an optimally tuned hybrid (PBE-based, with a spin-orbit correction) gives delafossite AgAlO2 (R-3m) a theoretical excess of the least direct gap over the band gap, by the optimally tuned hybrid of 1.29 eV.

an optimally tuned hybrid (PBE-based, with a spin-orbit correction) predicts that Ag3TaTe3Se (R3m) has a theoretical excess of the least direct gap over the band gap, by the optimally tuned hybrid of 0.55 eV.

an optimally tuned hybrid (PBE-based, with a spin-orbit correction) predicts that Pb2(PO4)I (P2_1/c) has a theoretical excess of the least direct gap over the band gap, by the optimally tuned hybrid of 0.02 eV.

an optimally tuned hybrid (PBE-based, with a spin-orbit correction) predicts that B6AsP5 (C222) has a theoretical excess of the least direct gap over the band gap, by the optimally tuned hybrid of 0.05 eV.

an optimally tuned hybrid (PBE-based, with a spin-orbit correction) predicts that monoclinic In2Ge2O7 has a theoretical excess of the least direct gap over the band gap, by the optimally tuned hybrid of 0.04 eV.

an optimally tuned hybrid (PBE-based, with a spin-orbit correction) gives Rb3AuSe2 (R-3c) a theoretical excess of the least direct gap over the band gap, by the optimally tuned hybrid of 0.00 eV.

an optimally tuned hybrid (PBE-based, with a spin-orbit correction) predicts that luzonite Cu3AsS4 has a theoretical excess of the least direct gap over the band gap, by the optimally tuned hybrid of 0.05 eV.

an optimally tuned hybrid (PBE-based, with a spin-orbit correction) gives LaBiAl2O6 (Cmc2_1) a theoretical excess of the least direct gap over the band gap, by the optimally tuned hybrid of 0.11 eV.

an optimally tuned hybrid (PBE-based, with a spin-orbit correction) predicts that LiCuAl2S4 (Pc) has a theoretical excess of the least direct gap over the band gap, by the optimally tuned hybrid of 0.00 eV.

an optimally tuned hybrid (PBE-based, with a spin-orbit correction) gives Ca2Mg2Zn4As2Te3Se2 (R3m) a theoretical excess of the least direct gap over the band gap, by the optimally tuned hybrid of 0.00 eV.

an optimally tuned hybrid (PBE-based, with a spin-orbit correction) predicts that InAsO4 (Pbcn) has a theoretical excess of the least direct gap over the band gap, by the optimally tuned hybrid of 0.02 eV.

an optimally tuned hybrid (PBE-based, with a spin-orbit correction) gives Cs2MnAl(CN)6 (Fm-3m) a theoretical excess of the least direct gap over the band gap, by the optimally tuned hybrid of 0.27 eV.

an optimally tuned hybrid (PBE-based, with a spin-orbit correction) predicts that NiAs-type MgSe (P63/mmc) has a theoretical excess of the least direct gap over the band gap, by the optimally tuned hybrid of 0.08 eV.

an optimally tuned hybrid (PBE-based, with a spin-orbit correction) predicts that Rb2K2OCl2 (I4/mmm) has a theoretical excess of the least direct gap over the band gap, by the optimally tuned hybrid of 0.00 eV.

an optimally tuned hybrid (PBE-based, with a spin-orbit correction) predicts that LiTlAgInSe4 (I-4) has a theoretical excess of the least direct gap over the band gap, by the optimally tuned hybrid of 0.00 eV.

an optimally tuned hybrid (PBE-based, with a spin-orbit correction) predicts that YCd2AsSe2 (P-3m1) has a theoretical excess of the least direct gap over the band gap, by the optimally tuned hybrid of 0.03 eV.

an optimally tuned hybrid (PBE-based) predicts that MgO (P6_3/mmc) has a theoretical excess of the least direct gap over the band gap, by the optimally tuned hybrid of 0.00 eV, a tuned share of exact exchange at short range of 34.3 % and a spread of the Wannier function that it's tuned on of 0.87 Å².

an optimally tuned hybrid (PBE-based, with a spin-orbit correction) predicts that half-Heusler NbRuSb (F-43m) has a theoretical excess of the least direct gap over the band gap, by the optimally tuned hybrid of 1.04 eV.

an optimally tuned hybrid (PBE-based, with a spin-orbit correction) predicts that CsGaSe2-mC64 has a theoretical excess of the least direct gap over the band gap, by the optimally tuned hybrid of 0.00 eV.

an optimally tuned hybrid (PBE-based, with a spin-orbit correction) predicts that Pt3GeO8 (C2/m) has a theoretical excess of the least direct gap over the band gap, by the optimally tuned hybrid of 0.13 eV.

an optimally tuned hybrid (PBE-based) gives wurtzite-derived BeSiN2 a theoretical excess of the least direct gap over the band gap, by the optimally tuned hybrid of 0.17 eV, a tuned share of exact exchange at short range of 29.8 % and a spread of the Wannier function that it's tuned on of 1.21 Å².

an optimally tuned hybrid (PBE-based, with a spin-orbit correction) gives wurtzite ZnSe (P6_3mc) a theoretical excess of the least direct gap over the band gap, by the optimally tuned hybrid of 0.00 eV.